Simulation summary

amorphous indium gallium oxide with an atomic In:Ga ratio of 1:2, O atom (bonded to 2 In and 1 Ga; 2.63 Å from the defect) at interstitial H (charge -1; as H on metal; nearest metals Ga at 1.8 Å, In at 2.0 Å, In at 2.1 Å, Ga at 3.0 Å and Ga at 3.6 Å)
functional: DFT-r2SCAN
remark: not checked against measurements; a learned potential made the glass; usually not the lowest form at this charge; without the cell's charged background, about 0.2 eV higher per unit of positive charge; with the core hole its sign may differ
initial-state contribution to the O 1s binding energy shift from the average over O atoms in the defect-free film: -0.40 eV
ΔE_B(O 1s, initial state) with respect to the same site in the defect-free cell: -0.26 eV

amorphous In-Ga-Zn oxide (In:Ga:Zn = 2:3:1), O atom (neighbours Ga at 1.86 Å (which has 4 O), In at 2.04 Å (5 O), In at 2.31 Å (5 O); 1.98 Å from the defect) at an O vacancy (charge +2; the missing O was bonded to 1 In and 2 Ga; nearest metals Ga at 2.2 Å, In at 2.2 Å, Ga at 2.8 Å, Zn at 3.0 Å and In at 3.1 Å)
functional: DFT-r2SCAN
remark: not checked against measurements; a learned potential made the glass; without the cell's charged background, about 0.2 eV higher per unit of positive charge; with the core hole its sign may differ
initial-state contribution to the O 1s binding energy shift from the average over O atoms in the defect-free film: 0.43 eV
ΔE_B(O 1s, initial state) with respect to the same site in the defect-free cell: 0.35 eV

amorphous In-Ga-Zn oxide (In:Ga:Zn = 1:1:2), interstitial H (charge -1)
functional: DFT-r2SCAN
remark: not checked against measurements; a learned potential made the glass; without the cell's charged background, about 0.2 eV higher per unit of positive charge; with the core hole its sign may differ; some sites include a lasting rearrangement of the glass; most sites probably have a lower form
average over 33 defect sites of the mean initial-state O 1s core-level binding-energy shift of O atoms within 4 Å of the defect, relative to the same atoms without the defect: -0.12 eV
initial-state ΔE_B(O 1s) (mean for the defect's O neighbors within 4 Å, referenced to the same atoms in the defect-free cell, lowest of 33 sites): -0.42 eV
initial-state O 1s core-electron binding energy shift (ΔCEBE) from the same atoms in the defect-free host, averaged over O within 4 Å of the defect, maximum of 33 sites sampled: 0.10 eV

a-Ga₂O₃, O atom (bonded to 3 Ga; 3.41 Å from the defect) at interstitial H (charge -1; as a hydroxyl; nearest metals Ga at 2.5 Å, Ga at 2.5 Å, Ga at 2.7 Å, Ga at 2.9 Å and Ga at 3.1 Å)
functional: DFT-r2SCAN
remark: not checked against measurements; a learned potential made the glass; metals trap two of the electrons; without the cell's charged background, about 0.2 eV higher per unit of positive charge; with the core hole its sign may differ
initial-state contribution to the O 1s binding energy shift from the average over O atoms in the defect-free film: -0.30 eV
ΔE_B(O 1s, initial state) with respect to the same site in the defect-free cell: -0.03 eV